Computed values

Within DFT (r2SCAN), molybdenum at a substitutional site in cubic diamond (carbon) (q = +2, with off-site relaxation of the molybdenum atom) is found to have a Mo–C distance for the 3 nearest C atoms among the neighbors of Mo and of its initial site of 1.81 Å, a k_stretch(Mo–C) for the 3 nearest C neighbouring Mo or its starting site of 34.9 eV/Å², a d(Mo–C) for the 4th closest C atom among the neighbours of Mo and of its initial site of 2.11 Å and a Mo–C stretching force constant for the 4th nearest C among the neighbors of Mo and of its initial site of 9.9 eV/Å².